Within ωB97M-V/SMD//B3LYP-D4, the aqueous cleavage of the Si-O bond of Si(CH3)3-OSi(OH)3 (a cluster model of a silylated oxide or low-k film) by NH2OH (by its O) (3 further explicit waters, etchant at 1 mol/L, direct path with no adduct) (remark: this method missed its lab check; a lower path may exist) is found to have a ΔG‡ at 25 °C (maximum rise in G from the reactants or any prior minimum) of 117.4 kJ mol⁻¹, a log10 of the per-bond transition state theory rate in s⁻¹ at 25 °C in 1 M etchant of -7.8 and a log_10 of the second-order transition-state theory rate constant per bond in M⁻¹ s⁻¹ (25 °C, dilute limit) of -7.8.